Q: What does r2SCAN+rVV10 with HSE06 band edges give for P4_2/nmc HfO2 (100) on R-3c Fe2O3 (01-12)?
A: The valence-band offset (HfO2 minus Fe2O3) is -0.75 eV and the conduction-band offset (HfO2 minus Fe2O3) is 2.11 eV.

Q: What does r2SCAN+rVV10 with dielectric-dependent hybrid r2SCAN band edges give for I-42d AgAlSe2 (103) on I-42d AgAlS2 (103) (remark: not checked against measurements)?
A: The valence-band offset (AgAlSe2 minus AgAlS2) is 0.65 eV and the conduction-band offset (AgAlSe2 minus AgAlS2) is -0.37 eV.

Task: estimate the HSE06 result for I-42d AgAlTe2 (110) on I-42d AgGaTe2 (110), lattice match 4 (remark: this method missed its lab check).
Answer: valence-band offset (AgAlTe2 minus AgGaTe2) -0.43 eV and conduction-band offset (AgAlTe2 minus AgGaTe2) 0.47 eV

Q: What does r2SCAN+rVV10 with HSE06 band edges give for P3_221 SiO2 (10-10) on Pmc2_1 AlGaN2 (100) [wurtzite (11-20)]?
A: The valence-band offset (SiO2 minus AlGaN2) is -2.66 eV and the conduction-band offset (SiO2 minus AlGaN2) is 0.82 eV.

Q: What does r2SCAN+rVV10 with HSE06 band edges give for Pnna BiNbO4 (010) on P2/c YTaO4 (001)?
A: The valence-band offset (BiNbO4 minus YTaO4) is 2.63 eV and the conduction-band offset (BiNbO4 minus YTaO4) is 1.14 eV.

Q: What does r2SCAN+rVV10 with HSE06 band edges give for C2/c Y2SiO5 (11-1) on P6_3/mmc LiO (10-10)?
A: The valence-band offset (Y2SiO5 minus LiO) is -0.93 eV and the conduction-band offset (Y2SiO5 minus LiO) is 1.26 eV.

Q: What does r2SCAN+rVV10 with HSE06 band edges give for P6_3/mmc Li3As (0001) on F-43m ZnS (110)?
A: The valence-band offset (Li3As minus ZnS) is 1.81 eV and the conduction-band offset (Li3As minus ZnS) is -0.52 eV.

Task: estimate the HSE06 result for F-43m GaP (110) on I-42d CuAlS2 (110) (remark: not checked against measurements).
Answer: valence-band offset (GaP minus CuAlS2) 0.55 eV and conduction-band offset (GaP minus CuAlS2) -0.36 eV